Simulation summary

We ran GGA-PBEsol on RbVS2O8 (C2/m, #12) (at the lattice parameters of KVS2O8) and found that its total magnetic moment per atom is 0.17 Bohr magnetons per atom.

We ran r2SCAN-L on Sr2Au2CoO2Se2 (I4/mmm, #139) and found that its total magnetic moment per atom is 0.26 Bohr magnetons per atom.

When ordered Hf0.5Ti0.5Au (C2/m, #12) is calculated with HSE, the total magnetic moment per atom is 0.41 Bohr magnetons per atom.

When Co5B2 (C2/c, #15) is calculated with HSE12s (remark: doubtful: the cell isn't fully relaxed), the total magnetic moment per atom is 1.33 Bohr magnetons per atom.